Calculated properties

Task: estimate the SOGGA result for a WTaC₂(112̄0) slab (space group No. 187) (film thickness 5.9 Å) (remark: doubtful: it includes the strain energy of another functional's geometry).
Answer: surface energy 3.60 J/m²

Task: estimate the DFT-r2SCAN result for neutral antisite Se on the S sublattice (next to 1 Mg and 3 Zn) in ordered Mg₀.₂₅Zn₀.₇₅S₀.₅Se₀.₅ (space group No. 160) (32-atom simulation cell, with respect to the elemental phases).
Answer: formation energy 0.24 eV

Task: estimate the PET-OMAD-S (machine-learned potential) result for a GaAuSe₂(101) slab (space group No. 121) (film thickness 10.3 Å).
Answer: surface energy 0.29 J/m²

Task: estimate the r²SCAN+D4 result for neutral antisite P on the As sublattice (site 4 of 5) in Al₄In₃P₂As₅ (space group No. 8) (42-atom simulation cell, with respect to the elemental phases) (remark: doubtful: it includes the strain energy of another functional's geometry).
Answer: formation energy -0.10 eV

Task: estimate the DFT-r2SCAN result for neutral antisite Rh on the Ga sublattice in GaRh₄LiO₈ (space group No. 216) (56-atom simulation cell, with respect to the elemental phases).
Answer: formation energy 4.16 eV

Task: estimate the WC result for the (110) surface of CuV2O6 (space group P-1) (6.4 Å film).
Answer: ionization potential 7.31 eV

Q: What does HSE06@PBE give for Al₂PN (space group No. 8)?
A: The calculated smallest direct gap is 3.343 eV.

Task: estimate the r²SCAN+D3(BJ)-ATM result for Ti3S (space group Cmcm).
Answer: density of states within about 0.4 eV of the Fermi level 0.725 states/eV per atom

Q: What does DFT-r2SCAN give for Mn at the Ti position (6-fold site) in Ni₄Ti₃Si₄ (space group No. 12) (sublattice concentration 1/9)?
A: The substitution energy is 1.52 eV.

Q: What does r²SCAN+SOC give for a Ga₄Au₂Sr₃(110) slab (space group No. 12) (film thickness 8.3 Å)?
A: The work function is 2.89 eV.

Task: estimate the TM result for ordered Rb₀.₅K₀.₅PtO₂ (space group No. 38) (remark: doubtful: it includes the strain energy of another functional's geometry).
Answer: formation energy -0.91 eV per atom

Q: What does optB88-vdW give for a neutral missing Ti atom in Ir₃TiCa₂ (space group No. 194) (36-atom simulation cell, with respect to the elemental phases) (remark: doubtful: it includes the strain energy of another functional's geometry)?
A: The formation energy is 3.23 eV.